Computed values

compound	space group	method	result
SrZn6	Pnma	r2SCAN	Zn 3d electron count per atom (filled states) 10; occupied Zn 3d band centre relative to E_F -7.76 eV
Ca6InZn	I4/mmm	r2SCAN	Zn 3d electron count per atom (filled states) 10; occupied Zn 3d band centre relative to E_F -7.16 eV; In 5s electron count per atom (filled states) 1.7; occupied In 5s band centre relative to E_F -5.29 eV; In 5p electron count per atom (filled states) 3.8; occupied In 5p band centre relative to E_F -1.24 eV
Dy2GeO5	C2/c	r2SCAN	O 2p electron count per atom (filled states) 5.0; occupied O 2p band centre relative to the VBM -1.78 eV
O12SSi2Ta2	Cc	r2SCAN	O 2p electron count per atom (filled states) 5.0; occupied O 2p band centre relative to the VBM -2.95 eV